Compound; Space group; System; Theory; Remark; Result
Sr and Si co-doped wurtzite GaN (4.17% and 4.17% of cation sites, respectively); -; stress-free, Ga44Sr2Si2N48 SQS supercell, one configuration; hybrid DFT (HSE06); not checked against measurements; piezoelectric coupling coefficient kt^2 1.6 %
quartz (silica); P3_221, #154; As–vacancy complex (As_Si–V_O), charge -1, atom: O with 1 Si at 1.61 Å and 1 As at 1.83 Å, 1.8 Å from the defect; HSE06 ΔSCF on r2SCAN geometries; such values missed their lab check; O 1s BE shift vs. pristine crystal -1.99 eV